* KIBr2 (P63/mmc): mTASK effective mass of electrons 1.45 m_0
* CH3Br (Cmc21): PBEsol+D3(BJ) effective mass of electrons 0.78 m_0
* HfTi₂PdNi₃P₄ (Pm), +2% equibiaxial strain in (001), other strain components zero: GGA-PBEsol average DOS within approximately ±0.4 eV of the Fermi level 0.402 states/eV per atom, total energy per atom referenced to zero strain 12.96 meV per atom, average in-plane stress (tensile positive) 7.091 GPa
* ordered InBr₀.₅I₀.₅, 2D form: HSEsol (remark: doubtful) ionisation energy 6.17 eV
* RbZn₂Br₅ (C2), constrained to the RbZn₂I₅ lattice: SOGGA (remark: doubtful) mh* (harmonic average over directions) 2.193 m_0
* RuNi2Al3 (P-3m1): MACE-MPA-0 (machine-learned potential) (remark: without LO-TO splitting) highest Γ-point phonon frequency 343 1/cm
* In₂Ga₃Al₂P₇ (R3m), uniaxial ε_[1-100] = +1.5%, ε⊥ = 0: r²SCAN effective mass of electrons 0.16 m_0
* Ga₇N₂P₂As₃ (Cm): r2SCAN+rVV10 mh* (harmonic average over directions) 0.166 m_0